Simulation summary

At the r²SCAN level, an oxygen–phosphorus defect pair (O$_\text{P}$–P$_\text{In}$) in ZB indium monophosphide (charge +1, C3v symmetry, local vibrational mode: the 6th highest of 7 found about its light atoms, in a phonon gap) (remark: further local modes may be missing) shows a fractional contribution of the defect's phosphorus atom to the kinetic energy of the mode of 0.50, a mode kinetic energy fraction on the largest contributor of the 3 P neighbors 2.27 Å from the defect's P of 0.08, a 2nd largest fractional contribution to the kinetic energy of the mode among the 3 phosphorus atoms 2.27 Å from the defect's phosphorus atom of 0.07, a fraction of the mode's kinetic energy on one P atom 2.27 Å from the defect P (3rd largest among 3 such atoms) of 0.06, a fraction of the mode's kinetic energy on an In atom 2.17 Å from the defect's O (largest fraction among 3 such atoms) of 0.02 and a proportion of the vibrational mode's kinetic energy carried by an In neighbour 2.17 Å away from the O of the defect (2nd greatest share of 3 such neighbours) of 0.02.
At the r²SCAN level, a boron–beryllium defect pair (B$_\text{Ga}$–Be$_\text{i}$) in hexagonal gallium mononitride (charge +2, Cs symmetry, local vibrational mode: the 7th highest of 13, mostly of atoms other than the defect's B and Be, in a phonon gap) shows a mode kinetic energy fraction on N at 1.80 Å from the defect's Be of 0.42, a mode kinetic energy fraction on N at 1.46 Å from the defect's B of 0.24, a mode kinetic energy fraction on N at 1.56 Å from the defect's B of 0.04, a mode kinetic energy fraction on N at 1.64 Å from the defect's Be of 0.04, a fractional contribution of the defect's boron atom to the kinetic energy of the mode of 0.04 and a fractional contribution of the defect's beryllium atom to the kinetic energy of the mode of 0.03.